{"compound": "calcium aluminum pentahydride", "space_group": "P2₁/c", "system": "T = 300 K", "method": "r2SCAN", "lattice contribution to the thermal conductivity parallel to a [W/(m·K)]": 5.3, "lattice thermal conductivity along the b axis [W/(m·K)]": 5.0, "c-axis lattice thermal conductivity [W/(m·K)]": 6.2}